HSE06+D3 run on Hf₃ZrS₂Se₆ (Pm), nanosheet, 2 layers finished: theoretical band gap = 1.3 eV
CAM-B3LYP run on AgAlSeSO₈ (Cm) finished: theoretical band gap = 7.7 eV
DFT-HSE06 run on Sr₂FeO₃ (Immm) finished: theoretical band gap = 1.7 eV
DFT-HSE06 run on Ta₂MoMn (P4/mmm) finished: theoretical band gap = 0.0 eV
DFT-PBEsol run on Ti₅MoMn₆, (001) slab, about 12 Å thick ({110} on the underlying cubic axes), with Hf for the outermost Ti finished: theoretical band gap = 0.0 eV
DFT-PBEsol run on Ca₈Y(001) slab (I4/mmm), 5.4 Å film finished: theoretical band gap = 0.0 eV
DFT-HSE06 run on Ti₂In₂N(101̄1) slab (R3̄m), 8.1 Å film finished: theoretical band gap = 0.0 eV
r2SCAN+D3(BJ)-ATM run on ScAuSn (P63mc), (10-10) surface, 11.8 Å film finished: theoretical band gap = 0.0 eV
MS-B86bl run on Pd₂S₃ (Pmmn) finished: theoretical band gap = 0.3 eV
DFT-HSE06 run on Sc₅CoGa₄(110) slab (P4/mmm), 6.8 Å film finished: theoretical band gap = 0.0 eV
DFT-HSE06 run on FeCr₂Se₄(110) slab (C2/m), 17.0 Å film (remark: doubtful: the run may have ended in a false, metastable or unconverged electronic or spin state) finished: theoretical band gap = 0.0 eV
DFT (LDA) run on LaAg₃Al(100) slab (I4mm), 8.6 Å film finished: theoretical band gap = 0.0 eV